Nb3MoSeS7 (R3m, #160) by r²SCAN+rVV10 => DOS-weighted average of E − EF over occupied S 3p states -3.25 eV
Sr2Pd4InGa3 (P-4m2, #115) by r²SCAN => unscreened free-electron (Drude) plasma energy 5.04 eV, lowest principal unscreened plasma frequency 3.97 eV, lowest plasmon energy ħω_pl 11.45 eV, −ε′/ε″ (633 nm) 1.4, αs (opaque sample) 27 %, daylight transmittance of a 10 nm film 42 %
TiW (P21/m, #11) by r²SCAN => reflectivity at 450 nm 51 %, reflectivity at 550 nm 51 %, reflectivity at 633 nm 52 %, reflectivity at 650 nm 53 %
Li2HfO3 (C2/c, #15) by r²SCAN => elastic constant C11 155 GPa, elastic constant C12 62.3 GPa, elastic constant C13 52.8 GPa, elastic constant C22 278 GPa, elastic constant C23 90.4 GPa, elastic constant C33 331 GPa
RhZnAl2 (I-4m2, #119) by r²SCAN => avg. Bader charge (Rh) -2.45 e, avg. Bader charge (Zn) -0.40 e, avg. Bader charge (Al) 1.42 e
Pd6Cu2Si (P42/mnm) by r²SCAN => Pd 4d orbital occupancy per atom 9.4, DOS-weighted average of E − EF over occupied Pd 4d states -2.91 eV, Cu 3d orbital occupancy per atom 9.8, DOS-weighted average of E − EF over occupied Cu 3d states -2.22 eV, Si 3p orbital occupancy per atom 2.6, DOS-weighted average of E − EF over occupied Si 3p states -5.00 eV
Mn3Cr2Ge3O12 (Ia-3d) by r²SCAN+U shifted to the HSE06 gap => direct-transition absorption onset at α = 10 × 10⁴ cm⁻¹ 4.83 eV, α_direct at λ = 589 nm 0.00 per μm, ideal PCE at 0.5 μm absorber thickness (direct transitions only) 0.0 %
PdTiF6 (R-3) by r²SCAN => VB1–VB2 splitting in the spin channel of the VBM 0.02 eV
La2YAs3 (P-3m1, #164) by r²SCAN+rVV10 => modulus of rigidity (G) 47.9 GPa, Young modulus 119 GPa, transverse contraction ratio 0.24, D_calc 5.90 g/cm3, bulk modulus of elasticity 75.2 GPa, universal anisotropy index A^U 0.71
Tb4N2Te3 (Pnna) by r²SCAN+rVV10 shifted to the HSE06 gap => RI (long-wavelength limit) 2.76, electronic dielectric constant 7.63, index of refraction at 589 nm 3.08, long-wavelength Δn 0.178, optical anisotropy Δn (589 nm) 0.296, direct-transition absorption onset at α = 1 × 10⁴ cm⁻¹ 2.49 eV
Y2Ru5Zn5 (Pmmm, #47) by r²SCAN => formation energy -0.20 eV/atom
Nd2Zn5Sn (Cmcm, #63) by r²SCAN => Zn–Zn nearest-neighbor distance 2.53 Å, dNN(Zn–Sn) 2.65 Å, dNN(Nd–Zn) 3.12 Å
AgMnOSe (P4/nmm) by r²SCAN => volume per atom 18.9 Å³/atom
Pd3AuB (Pm-3m, #221) by r²SCAN => DOS(EF) 0.090 per eV per atom
Rh2GeSb (Pmn21, #31) by r²SCAN => avg. Bader charge (Rh) -0.46 e, avg. Bader charge (Ge) 0.36 e, avg. Bader charge (Sb) 0.56 e
Tl2AgVS4 (C2/c, #15) by r²SCAN+rVV10 => elastic constant C11 28.5 GPa, elastic constant C12 18.2 GPa, elastic constant C13 20.1 GPa, elastic constant C22 66.6 GPa, elastic constant C23 14.3 GPa, elastic constant C33 36.4 GPa